{"formula": "C₁₄H₈AgN₅ (111̄) surface", "sg": "C2/c", "case": "terminated by 2 H over 2 C, from the bulk band edges", "xc": "r2SCAN+rVV10", "E_vac − E_VBM [eV]": 5.0}
{"formula": "cobalt metaphosphate (CoP₂O₆)", "sg": "C2/c", "case": "(001) face, terminated by 2 O over O and P, from the bulk band edges", "xc": "HSE06", "E_vac − E_VBM [eV]": 9.4}
{"formula": "ordered AlSb₀.₁₂₅As₀.₈₇₅ (100) surface", "sg": "F4̄3m", "case": "terminated by a half-occupied layer of Al over SbAs₃, from the bulk band edges", "xc": "HSE06", "E_vac − E_VBM [eV]": 5.5}
{"formula": "BiGd₃O₇ (010) surface", "sg": "P1̄", "case": "terminated by 3 O over Gd, from the bulk band edges", "xc": "HSE06", "E_vac − E_VBM [eV]": 6.8}
{"formula": "F₆PdZr (011̄2) surface", "sg": "R3̄", "case": "terminated by F over 2 F, from the bulk band edges", "xc": "HSE06", "E_vac − E_VBM [eV]": 9.5}
{"formula": "orthorhombic calcium zirconate (010) surface", "sg": "Pnma", "case": "terminated by CaO over O, from the bulk band edges", "xc": "HSE06", "E_vac − E_VBM [eV]": 5.7}
{"formula": "Hf₂N₄Zr (130) surface", "sg": "Cmcm", "case": "terminated by N over Zr, from the bulk band edges", "xc": "r2SCAN", "E_vac − E_VBM [eV]": 4.1}
{"formula": "AgCuIn2Te4", "sg": "I-4", "case": "(001) surface, ending in half a plane of Te over AgIn, from the bulk band edges", "xc": "HSE06", "E_vac − E_VBM [eV]": 4.8}
{"formula": "pyrite-type platinum diphosphide (110) surface", "sg": "Pa3̄", "case": "terminated by P over Pt₂P₂, from the bulk band edges", "xc": "HSE06", "E_vac − E_VBM [eV]": 5.7}
{"formula": "Ta2O5", "sg": "Pmmn", "case": "(110) surface, ending in O over TaO, from the bulk band edges", "xc": "r2SCAN", "E_vac − E_VBM [eV]": 6.9}
{"formula": "Ba(OH)₂·H₂O (010) surface", "sg": "Pmc2₁", "case": "terminated by OH over 2 H, from the bulk band edges", "xc": "HSE06", "E_vac − E_VBM [eV]": 6.6}
{"formula": "Br₅RbSn₂ (102) surface", "sg": "I4/mcm", "case": "terminated by Sn over Br, from the bulk band edges", "xc": "r2SCAN+rVV10", "E_vac − E_VBM [eV]": 6.0}
{"formula": "double perovskite barium magnesium tungstate (100) surface", "case": "terminated by MgWO₄ over O, from the bulk band edges", "xc": "HSE06", "E_vac − E_VBM [eV]": 7.3}
{"formula": "NaCl-type calcium selenide (210) surface", "case": "terminated by CaSe over CaSe, from the bulk band edges", "xc": "HSE06", "E_vac − E_VBM [eV]": 5.3}
{"formula": "57R-SiC", "sg": "R3m", "case": "(01-12) surface, ending in SiC (out of Si3C3) over SiC (out of Si4C4), half a plane of Si4C4, Si4C4, Si3C3 (out of Si4C4) and Si3C3, from the bulk band edges", "xc": "HSE06", "E_vac − E_VBM [eV]": 6.5, "experiment": "SiC (cubic, F-43m): ionisation energy = 7 eV (photoemission threshold)"}
{"formula": "CaS₄Y₂ (100) surface", "sg": "Pnma", "case": "terminated by a half-occupied layer of S over a half-occupied layer of S, Y, Ca, Y, S, S, S, S, Y, Ca, Y and 2 S, from the bulk band edges", "xc": "HSE06", "E_vac − E_VBM [eV]": 6.8}